First-principles data

SrHfTe3 (C2/m), at 600 K by r2SCAN+rVV10 => median heat-carrier speed in the least thermally conductive direction 0.94 km s⁻¹, κ-weighted median phonon lifetime for transport along the least conductive direction 9.6 ps